transition-state theory on HSE06-D3(BJ)//r2SCAN+rVV10 with a ωB97M-V cluster correction gives the reaction Ge-O-H* + GaMe3 → Ge-O-GaMe2* + CH4 (next cycle's ligand exchange; following O-H* + GeCl4 → O-GeCl3* + HCl and then O-GeCl3* + H2O → O-GeCl2(OH)* + HCl and then O-GeCl2(OH)* + H2O → O-GeCl(OH)2* + HCl and then O-GeCl(OH)2* + H2O → O-Ge(OH)3* + HCl; the grafted Ge is bonded to one O of the surface) on hydroxylated α-cristobalite SiO2(101) (single silanols, 4.9 OH/nm²) (lateral cell size 1.63 nm²) (remark: r2SCAN+rVV10 missed its lab check on barriers) a decadic logarithm of the rate of passage over the barrier (s⁻¹ per empty site) starting from gas at 1 Torr and 100 °C of -0.4, a decadic logarithm of the rate of passage over the barrier (s⁻¹ per empty site) starting from gas at 1 Torr and 200 °C of -0.4, a decadic logarithm of the rate of passage over the barrier (s⁻¹ per empty site) starting from gas at 1 Torr and 300 °C of -0.3, a decadic logarithm of the rate of passage over the barrier (s⁻¹ per empty site) starting from gas at 1 Torr and 400 °C of -0.2, a common logarithm of the rate coefficient in s⁻¹ for reaction from the adsorbed state at T = 100 °C of 1.5 and a common logarithm of the rate coefficient in s⁻¹ for reaction from the adsorbed state at T = 200 °C of 3.8.